Compound & Symmetry & Case & Method & Remark & Result \\
\hline
Ag2CoSiTe4 & I-4 & - & PBEsol+SOC & not the ground state & electronic DOS in a window of about ±0.2 eV centered on the Fermi energy 0.351 states/eV per atom; largest local magnetic moment (spin contribution) 2.053 μB; largest absolute orbital contribution to an atom's magnetic moment 0.191 μB \\
FeSi-type SnRh & - & at 3 GPa & GGA-PBEsol & - & electronic DOS in a window of about ±0.2 eV centered on the Fermi energy 0.277 states/eV per atom \\
Sn4CSi3 & Amm2 & +1% biaxial strain in the (001) plane & revTPSS & - & electronic DOS in a window of about ±0.2 eV centered on the Fermi energy 0.112 states/eV per atom \\
Ba3In2Bi4 & C2/m & +0.5% uniaxial strain along [001] & GGA-PBEsol & - & electronic DOS in a window of about ±0.2 eV centered on the Fermi energy 0.259 states/eV per atom; strain energy Es 0.006 meV atom⁻¹; axial stress under uniaxial loading (tensile positive) 0.117 GPa \\